DFT results

P2Se5 (Fdd2), +2.4% biaxial strain in the (100) plane
functional: DFT (PBEsol)
hole conductivity effective mass (directional harmonic mean): 0.712 m_0
strain energy Es: 1.030 meV/atom
mean in-plane stress σ∥ (positive = tensile): 0.429 GPa

In2GaAlS5O (Cm, monoclinic), uniaxially strained by -3.6% along [010], zero transverse strain
functional: mBJ
remark: doubtful
hole conductivity effective mass (directional harmonic mean): 0.757 m_0

Hf2Zr3O10 (R-3m, rhombohedral), (0001) biaxial strain, ε∥ = +3%, ε⊥ = 0
functional: RPBE
hole conductivity effective mass (directional harmonic mean): 0.725 m_0

ScGaO3 (R32, rhombohedral)
functional: DFT (r2SCAN)
remark: doubtful
hole conductivity effective mass (directional harmonic mean): 1.429 m_0

WSSe (Cm), +1.6% biaxial strain in the (100) plane, other dimensions held
functional: DFT (LDA)
hole conductivity effective mass (directional harmonic mean): 0.678 m_0

Zn8S5Se3 (P3m1, trigonal), +1% strain applied along the [1-100] axis
functional: DFT (PBEsol)
hole conductivity effective mass (directional harmonic mean): 0.394 m_0
strain energy Es: 0.482 meV/atom
σ (uniaxial, tension positive): 0.873 GPa

CsSrCl3 (Cm)
functional: DFT (PBEsol)
remark: doubtful
hole conductivity effective mass (directional harmonic mean): 2.137 m_0

Sc5Ga2N7 (R-3m, rhombohedral), +1% (0001) biaxial strain
functional: DFT (PBE)
hole conductivity effective mass (directional harmonic mean): 0.631 m_0
strain energy Es: 3.036 meV/atom
mean in-plane stress σ∥ (positive = tensile): 4.562 GPa